Computed values

unimolecular decomposition of isolated CdO⁺ to Cd and O⁺ by ωB97M-V//ωB97X-D3(BJ) (remark: not checked against measurements; unsure, as CCSD(T) disagrees) → dissociation energy at 0 K 6.21 eV